First-principles data

Formula & Case & Method & ε(+/0) − Ev [eV] & Ec − ε(+/0) [eV] & ε(0/−) − Ev [eV] & Ec − ε(0/−) [eV] & ε(−/2−) − Ev [eV] & Ec − ε(−/2−) [eV] \\
\hline
diamond (carbon) & Al_C–Al_C pair & HSE06 & 0.55 & 4.75 & 4.00 & 1.31 & 4.51 & 0.79 \\